{"formula": "gaseous Ag(dmae)", "case": "name: (2-dimethylaminoethoxo)silver", "xc": "CCSD(T)//ωB97X-D3(BJ)", "remark": "not checked against measurements", "vertical IP [eV]": 7.62, "vertical electron affinity [eV]": 0.63, "adiabatic electron affinity (rearranged anion) [eV]": 0.90, "VDE (rearranged anion) [eV]": 1.50}
{"formula": "gaseous GaH2(hmds)", "case": "name: (bis(trimethylsilyl)amido)dihydridogallium", "xc": "r2SCAN-D4//ωB97X-D3(BJ)", "remark": "this method's mean absolute error is over its lab check's limit", "vertical IP [eV]": 8.33}
{"formula": "gaseous Ga(NH2)(NHtBu)2", "case": "name: amidobis(tert-butylamido)gallium", "xc": "B2GP-PLYP-D3(BJ)//ωB97X-D3(BJ)", "vertical IP [eV]": 8.05}
{"formula": "gaseous Hf(NMe2)3(O2CH)", "case": "name: tris(dimethylamido)(formato)hafnium", "xc": "B2GP-PLYP-D3(BJ)//ωB97X-D3(BJ)", "remark": "not checked against measurements", "vertical IP [eV]": 7.73, "IE_ad [eV]": 6.93}
{"formula": "gaseous Cu(nacnac)(NCMe)", "case": "name: (acetonitrile)(N,N'-dimethyl-2,4-pentanediiminato)copper", "xc": "B2GP-PLYP-D3(BJ)//ωB97X-D3(BJ)", "remark": "not checked against measurements; spin-contaminated", "vertical IP [eV]": 6.73, "adiabatic IP (cation undergoes rearrangement) [eV]": 6.24}
{"formula": "gaseous BMe2(CH2Ph)", "case": "name: (benzyl)dimethylborane", "xc": "r2SCAN-D4//ωB97X-D3(BJ)", "remark": "this method's mean absolute error is over its lab check's limit", "vertical IP [eV]": 8.27}
{"formula": "gaseous NbF4Cl", "case": "name: chlorotetrafluoroniobium", "xc": "CCSD(T)//ωB97X-D3(BJ)", "remark": "not checked against measurements", "vertical IP [eV]": 13.04, "IE_ad [eV]": 11.25, "vertical electron affinity [eV]": 1.66, "adiabatic electron affinity (AEA) [eV]": 2.38, "anion VDE [eV]": 2.98}
{"formula": "gaseous LaCl2(NiPr2)", "case": "name: dichloro(diisopropylamido)lanthanum", "xc": "r2SCAN-D4//ωB97X-D3(BJ)", "remark": "not checked against measurements", "vertical IP [eV]": 7.62, "IE_ad [eV]": 7.06, "vertical electron affinity [eV]": 0.60, "adiabatic electron affinity (AEA) [eV]": 0.98, "anion VDE [eV]": 1.16}
{"formula": "gaseous Te(OH)(OtBu)", "case": "name: (tert-butoxo)(hydroxo)tellurium", "xc": "r2SCAN-D4//ωB97X-D3(BJ)", "remark": "not checked against measurements", "vertical IP [eV]": 7.87, "IE_ad [eV]": 7.61, "adiabatic electron affinity (AEA) [eV]": 1.22, "anion VDE [eV]": 2.53}
{"formula": "gaseous NbCl5(AsH3)", "case": "name: (arsine)pentachloroniobium", "xc": "CCSD(T)//ωB97X-D3(BJ)", "remark": "not checked against measurements", "vertical IP [eV]": 10.32, "vertical electron affinity [eV]": 2.67, "adiabatic electron affinity (AEA) [eV]": 3.06, "anion VDE [eV]": 3.28}
{"formula": "gaseous V(iPr)Cl3", "case": "name: trichloro(isopropyl)vanadium", "xc": "ωB97M-V//ωB97X-D3(BJ)", "remark": "not checked against measurements; unsure, as CCSD(T) disagrees", "vertical IP [eV]": 8.81, "adiabatic IP (cation undergoes rearrangement) [eV]": 8.12}
{"formula": "gaseous FeI2(CO)", "case": "name: carbonyldiiodoiron", "xc": "r2SCAN-D4//ωB97X-D3(BJ)", "remark": "not checked against measurements; this method's vertical and adiabatic electronic energies are in an impossible order, so at least one is poor", "vertical IP [eV]": 8.49, "adiabatic IP (cation undergoes rearrangement) [eV]": 8.81}
{"formula": "gaseous In(CF3)3", "case": "name: tris(trifluoromethyl)indium", "xc": "ωB97M-V//ωB97X-D3(BJ)", "remark": "not checked against measurements; probably too low, as the hole spreads too widely", "vertical IP [eV]": 11.16}
{"formula": "gaseous SeMe(NHtBu)", "case": "name: (tert-butylamido)(methyl)selenium", "xc": "CCSD(T)//ωB97X-D3(BJ)", "remark": "not checked against measurements", "vertical IP [eV]": 8.26}
{"formula": "gaseous PMe2(tBu)", "case": "name: (tert-butyl)dimethylphosphine", "xc": "B2GP-PLYP-D3(BJ)//ωB97X-D3(BJ)", "vertical IP [eV]": 8.13}
{"formula": "gaseous Sb(NCO)3", "case": "name: tris(isocyanato)antimony", "xc": "CCSD(T)//ωB97X-D3(BJ)", "remark": "not checked against measurements", "vertical IP [eV]": 10.67, "IE_ad [eV]": 10.06, "vertical electron affinity [eV]": 0.48, "adiabatic electron affinity (AEA) [eV]": 1.89, "anion VDE [eV]": 3.78}
{"formula": "gaseous Y(iPr-fmd)3", "case": "name: tris(N,N'-diisopropylformamidinato)yttrium", "xc": "r2SCAN-D4//ωB97X-D3(BJ)", "remark": "not checked against measurements", "vertical IP [eV]": 6.54, "IE_ad [eV]": 6.57}
{"formula": "gaseous AlCl2(Me-amd)", "case": "name: dichloro(N,N'-dimethylacetamidinato)aluminium", "xc": "CCSD(T)//ωB97X-D3(BJ)", "remark": "not checked against measurements", "vertical IP [eV]": 8.76, "IE_ad [eV]": 8.39}
{"formula": "gaseous YCl2(OtBu)", "case": "name: (tert-butoxo)dichloroyttrium", "xc": "PBE0-D3(BJ)//ωB97X-D3(BJ)", "remark": "not checked against measurements", "vertical IP [eV]": 9.77, "IE_ad [eV]": 9.11, "vertical electron affinity [eV]": 1.00, "adiabatic electron affinity (AEA) [eV]": 1.12, "anion VDE [eV]": 1.34}
{"formula": "gaseous Cr(CO)5(PF3)", "case": "name: pentacarbonyl(trifluorophosphine)chromium", "xc": "PBE0-D3(BJ)//ωB97X-D3(BJ)", "remark": "not checked against measurements; the double hybrid and the other functionals disagree", "vertical IP [eV]": 8.71, "IE_ad [eV]": 8.29}
{"formula": "gaseous WCl5(py)", "case": "name: pentachloro(pyridine)tungsten", "xc": "ωB97M-V//ωB97X-D3(BJ)", "remark": "not checked against measurements; far from the other functionals", "vertical IP [eV]": 8.26, "IE_ad [eV]": 8.07}
{"formula": "gaseous TeMe(NHtBu)", "case": "name: (tert-butylamido)(methyl)tellurium", "xc": "ωB97M-V//ωB97X-D3(BJ)", "remark": "not checked against measurements", "vertical IP [eV]": 7.72, "adiabatic electron affinity (AEA) [eV]": 0.04}
{"formula": "gaseous Hf(OMe)4(PMe3)", "case": "name: tetramethoxo(trimethylphosphine)hafnium", "xc": "r2SCAN-D4//ωB97X-D3(BJ)", "remark": "not checked against measurements", "vertical IP [eV]": 7.76, "IE_ad [eV]": 7.07}
{"formula": "gaseous SeCl(NiPr2)", "case": "name: chloro(diisopropylamido)selenium", "xc": "B2GP-PLYP-D3(BJ)//ωB97X-D3(BJ)", "remark": "not checked against measurements", "vertical IP [eV]": 8.37, "adiabatic electron affinity EA_ad (anion fragments into a weakly bound complex) [eV]": 1.82, "vertical photodetachment energy of the anion (loosely associated fragments) [eV]": 4.21}